First-principles data

Compound; System; Functional; Remark; log10 of the W(110)/Si₃N₄ uptake rate ratio at 150 °C; log10 of the W(110)/Si₃N₄ uptake rate ratio at 250 °C; log10 of the W(110)/Si₃N₄ uptake rate ratio at 350 °C
bare W(110) versus amorphous Si3N4 with 4.3 NH2 and 4.3 NH per nm²; "initial uptake of (cyclopentadienyl)trimethoxohafnium after the inhibitor (dimethylamino)trimethylsilane (100 Pa; a layer with a one-molecule gap in each cell wherever it stays), precursor at 10 Pa"; transition-state theory on rev-vdW-DF2//r²SCAN+rVV10 (no better than guessing on published processes); "this method missed its lab check on sticking probabilities; first steps on ideal surfaces, not a film's selectivity; one patch of a glass that a learned potential made; the slab has a lower form; this approach missed its lab check on selectivity; uptake on W(110) may be too high"; 5.4; 6.0; 6.5